{"compound": "iridium cluster (n = 4) on a bare monoclinic-phase ZrO2(-111) substrate", "system": "most favorable lying-down configuration", "method": "r²SCAN+rVV10", "shortest Ir-Ir distance within the cluster [Å]": 2.33, "shortest distance to a surface O atom [Å]": 2.00, "net Bader charge on the cluster [e]": 0.01, "net Hirshfeld spin moment on the cluster [μB]": 1.9, "adhesion energy against the free cluster frozen in this shape (positive if bound) [eV]": 6.14}